Calculated properties

Sc2Sn7 (I-4m2, No. 119) was studied in r2SCAN, where its mean ε2 of the transitions between bands from 800 to 2500 nm equals 68.1, its mean absorption of a small sphere in water from 700 to 1350 nm equals 2.6 μm² per μm³ and its mean absorption of a small sphere in water from 400 to 700 nm equals 12.5 μm² per μm³.

MgAg6Sn (P-6m2, No. 187) was studied in r2SCAN, where its mean ε2 of the transitions between bands from 800 to 2500 nm equals 42.2, its mean absorption of a small sphere in water from 700 to 1350 nm equals 2.3 μm² per μm³ and its mean absorption of a small sphere in water from 400 to 700 nm equals 20.9 μm² per μm³.

Within r2SCAN, ScGa3Al2 (P-3m1, No. 164) is found to have a mean ε2 of the transitions between bands from 800 to 2500 nm of 85.0, a mean absorption of a small sphere in water from 700 to 1350 nm of 2.2 μm² per μm³ and a mean absorption of a small sphere in water from 400 to 700 nm of 7.2 μm² per μm³.

Mg2RuGe (F-43m, No. 216) was studied in r2SCAN, where its mean ε2 of the transitions between bands from 800 to 2500 nm equals 18.3, its mean absorption of a small sphere in water from 700 to 1350 nm equals 7.2 μm² per μm³ and its mean absorption of a small sphere in water from 400 to 700 nm equals 24.5 μm² per μm³.

ZnAl (P63/mmc, No. 194) was studied in r2SCAN, where its mean ε2 of the transitions between bands from 800 to 2500 nm equals 81.3, its mean absorption of a small sphere in water from 700 to 1350 nm equals 1.2 μm² per μm³ and its mean absorption of a small sphere in water from 400 to 700 nm equals 3.0 μm² per μm³.

Within r2SCAN, Cu3Au-type HfRh3 is found to have a mean ε2 of the transitions between bands from 800 to 2500 nm of 41.7, a mean absorption of a small sphere in water from 700 to 1350 nm of 3.4 μm² per μm³ and a mean absorption of a small sphere in water from 400 to 700 nm of 12.4 μm² per μm³.

Within r2SCAN, Ca2Pd2Ge (Fdd2, No. 43) is found to have a mean ε2 of the transitions between bands from 800 to 2500 nm of 38.0, a mean absorption of a small sphere in water from 700 to 1350 nm of 4.9 μm² per μm³ and a mean absorption of a small sphere in water from 400 to 700 nm of 24.6 μm² per μm³.

ScGa2Al3 (P4/mmm, No. 123) was studied in r2SCAN, where its mean ε2 of the transitions between bands from 800 to 2500 nm equals 68.0, its mean absorption of a small sphere in water from 700 to 1350 nm equals 2.7 μm² per μm³ and its mean absorption of a small sphere in water from 400 to 700 nm equals 7.6 μm² per μm³.

Within r2SCAN, KLi2Pd2 (P4/nmm, No. 129) is found to have a mean ε2 of the transitions between bands from 800 to 2500 nm of 7.6, a mean absorption of a small sphere in water from 700 to 1350 nm of 12.8 μm² per μm³ and a mean absorption of a small sphere in water from 400 to 700 nm of 47.2 μm² per μm³.

Within r2SCAN, RuPdAl2 (Fm-3m, No. 225) is found to have a mean ε2 of the transitions between bands from 800 to 2500 nm of 25.7, a mean absorption of a small sphere in water from 700 to 1350 nm of 6.9 μm² per μm³ and a mean absorption of a small sphere in water from 400 to 700 nm of 19.9 μm² per μm³.

MgIrBi (F-43m, No. 216) was studied in r2SCAN, where its mean ε2 of the transitions between bands from 800 to 2500 nm equals 20.7, its mean absorption of a small sphere in water from 700 to 1350 nm equals 6.8 μm² per μm³ and its mean absorption of a small sphere in water from 400 to 700 nm equals 22.3 μm² per μm³.

MgPtIn (F-43m) was studied in r2SCAN, where its mean ε2 of the transitions between bands from 800 to 2500 nm equals 25.9, its mean absorption of a small sphere in water from 700 to 1350 nm equals 2.6 μm² per μm³ and its mean absorption of a small sphere in water from 400 to 700 nm equals 31.2 μm² per μm³.